Simulation summary

According to r2SCAN+rVV10 and r2SCAN, rhombohedral CsDyS2 [R-3m] has an effective LO phonon energy ħω_LO of 33 meV.
According to r2SCAN, ZnWN2 [P63/mmc] has an effective LO phonon energy ħω_LO of 31 meV.
According to r2SCAN, monoclinic Cu2CdSiTe2S2 [C2] has an effective LO phonon energy ħω_LO of 27 meV.
According to r2SCAN+rVV10 and r2SCAN, Bi2WO4(TeO3)2 [C2/c] has an effective LO phonon energy ħω_LO of 51 meV.
At the r2SCAN+rVV10 and r2SCAN level, monoclinic SiSeS [P21/c] shows an effective LO phonon energy ħω_LO of 53 meV.
According to r2SCAN+rVV10 and r2SCAN, orthorhombic thallium(I) chloride [Cmcm] has an effective LO phonon energy ħω_LO of 21 meV.
At the r2SCAN+rVV10 and r2SCAN level, orthorhombic CdBeTe2 [Pmc21] shows an effective LO phonon energy ħω_LO of 27 meV.
At the r2SCAN level, monoclinic lanthanum disulfide shows an effective LO phonon energy ħω_LO of 31 meV.
According to r2SCAN, orthorhombic dicalcium silicide [Pnma] has an effective LO phonon energy ħω_LO of 31 meV.
At the r2SCAN level, tetragonal Al2CS [P-4m2] shows an effective LO phonon energy ħω_LO of 78 meV.
At the r2SCAN+rVV10 and r2SCAN level, Bi6SnSe10 [R-3m] shows an effective LO phonon energy ħω_LO of 18 meV.
At the r2SCAN+rVV10 and r2SCAN level, BaDyCuTe3 [Cmcm] shows an effective LO phonon energy ħω_LO of 17 meV.
According to r2SCAN+rVV10 and r2SCAN, Ba2ScAlS5 [Cmc21] has an effective LO phonon energy ħω_LO of 33 meV.
At the r2SCAN level, Ca3AsN [Pm-3m] shows an effective LO phonon energy ħω_LO of 37 meV.
According to r2SCAN+rVV10 and r2SCAN, BaLaCuTe3 [Pnma] has an effective LO phonon energy ħω_LO of 17 meV.
At the r2SCAN level, triclinic Hg2Mo2O7 [P-1] shows an effective LO phonon energy ħω_LO of 50 meV.
At the r2SCAN level, Be2SeS [P-4m2] shows an effective LO phonon energy ħω_LO of 77 meV.
According to r2SCAN, La3Ga5O12 [Ia-3d] has an effective LO phonon energy ħω_LO of 67 meV.
According to r2SCAN, Sr2Sn [Pnma] has an effective LO phonon energy ħω_LO of 15 meV.
According to r2SCAN, tetragonal Sr3BN3 [P4/mmm] has an effective LO phonon energy ħω_LO of 48 meV.
According to r2SCAN, PtSi3P2 [P1] has an effective LO phonon energy ħω_LO of 41 meV.
According to r2SCAN, CdBeO2 [Pna21] has an effective LO phonon energy ħω_LO of 71 meV.
At the r2SCAN level, LiNbO3-type zinc metagermanate [R3c] shows an effective LO phonon energy ħω_LO of 74 meV.
At the r2SCAN+rVV10 and r2SCAN level, orthorhombic Ba2MgP2 [Cmc21] shows an effective LO phonon energy ħω_LO of 32 meV.
At the r2SCAN level, orthorhombic Ba4GaTaO8 [Cmmm] shows an effective LO phonon energy ħω_LO of 62 meV.
According to r2SCAN, LaMg2TaN4 [Pmn21] has an effective LO phonon energy ħω_LO of 66 meV.
According to r2SCAN+rVV10 and r2SCAN, trigonal ordered Mg0.2Zn0.8Te [P3m1] has an effective LO phonon energy ħω_LO of 27 meV.
At the r2SCAN level, hexagonal lanthanum heptatantalate [P-6c2] shows an effective LO phonon energy ħω_LO of 80 meV.
According to r2SCAN, tetragonal YZnSbO [P4/nmm] has an effective LO phonon energy ħω_LO of 31 meV.
According to r2SCAN+rVV10 and r2SCAN, trigonal MgSb4Te7 [P-3m1] has an effective LO phonon energy ħω_LO of 17 meV.
At the r2SCAN level, tetragonal CuAl2AsSe2 [I-4m2] shows an effective LO phonon energy ħω_LO of 42 meV.
According to r2SCAN, MgTa2O6 [P42/mnm] has an effective LO phonon energy ħω_LO of 88 meV.